Simulation summary

- NbW3Se6Te2 [P-6m2]: r²SCAN+D3(BJ) enthalpy of formation -0.54 eV atom⁻¹
- Ta8Ru3Zn [P4/mmm]: r²SCAN+SOC enthalpy of formation -0.23 eV atom⁻¹
- Ti5S4Se6 [C2/m], C2/m order with 23% unlike pairs: r²SCAN+D3(BJ) enthalpy of formation -1.41 eV atom⁻¹
- CaAl2Te4 [P-42m]: r²SCAN+rVV10 (remark: doubtful: it includes the strain energy of another functional's geometry) enthalpy of formation -0.79 eV atom⁻¹
- Cd5S2Se2Te [C2/m]: HSE06 (remark: doubtful: it includes the strain energy of another functional's geometry) enthalpy of formation -0.56 eV atom⁻¹
- Ca4ZnTe4S [Immm]: PBEsol enthalpy of formation -1.38 eV atom⁻¹
- NbNi2Zn3 [P4/mmm]: HSE06 (remark: doubtful: it includes the strain energy of another functional's geometry) enthalpy of formation -0.17 eV atom⁻¹
- PbMg2Se2Te [P3m1]: rMS-RPBEl enthalpy of formation -0.85 eV atom⁻¹